Computed values

substrate-free film of 6 cation layers cut parallel to (0001) from a wurtzite-type GaN crystal (P63mc), (2×2) cell, Cl⁻(ads) on the + face, H⁺(ads) on the − face, 4 of each per 35 Å² / r2SCAN on r2SCAN+rVV10 geometries (remark: not checked against measurements; the relaxation didn't fully converge; unsure, as the film's gap is nearly or fully closed in r2SCAN+rVV10; sensitive to the arrangement of H) / vacuum level at the polarization's positive face minus that at its negative face 4.98 eV
free-standing Hf<sub>0.5</sub>Zr<sub>0.5</sub>O<sub>2</sub> slab (parent phase: polar orthorhombic Pca21, orientation: (011), cation layers: 8), c-axis polarization, Hf and Zr occupying alternate planes, 1×2 lateral cell, adsorbed F⁻ on the positive face and F on O sites on the negative face, each at a coverage of 3 per 75 Å² / LDA on r2SCAN+rVV10 geometries (remark: not checked against measurements; it may have no barrier to the lower form; only metastable) / vacuum level at the polarization's positive face minus that at its negative face -0.03 eV
free-standing ZrO<sub>2</sub> slab (parent phase: polar orthorhombic Pca21, orientation: (011), cation layers: 8), c-axis polarization, substitution of 2 F for one O on both sides of the slab (3 per side, cell area 38 Å²) / PBEsol on r2SCAN+rVV10 geometries (remark: not checked against measurements) / vacuum level at the polarization's positive face minus that at its negative face -0.32 eV